Q: What does r2SCAN+rVV10 give for a neutral Ga vacancy (site 5 of 5) in In3Ga5As8 [Pm] (32-atom cell, from the pure elements) (remark: doubtful)?
A: The defect formation energy is 3.44 eV.

Task: estimate the DFT (r2SCAN) result for a neutral Pb-on-S antisite in MgPbSSe [P2/m] (32-atom cell, from the pure elements).
Answer: defect formation energy 3.88 eV

Q: What does hybrid DFT (HSE06) give for the neutral point defect Ga_Al (13-fold site) in RuGa2Al6 [P31m, No. 157] (vs. pure elements, 27 atoms/cell) (remark: doubtful: it includes the strain energy of another functional's geometry)?
A: The defect formation energy is 0.12 eV.

Q: What does DFT-PBEsol give for the neutral point defect Vac_Sn in Mg2ScSn [P4/mmm, No. 123] (vs. pure elements, 32 atoms/cell)?
A: The defect formation energy is 3.08 eV.